DFT results

DFT (r2SCAN) predicts that a complex of interstitial C and interstitial O in 4H-silicon carbide (4H, q = -2, C site (4 × Si at 1.88–1.90 Å)) (remark: such values missed their lab check) has a C 1s binding energy shift relative to defect-free bulk in the initial-state approximation (single atom 3.1 Å from the defect centre) of -1.03 eV and a C 1s binding energy shift relative to defect-free bulk in the initial-state approximation (single atom 3.4 Å from the defect centre) of -0.63 eV.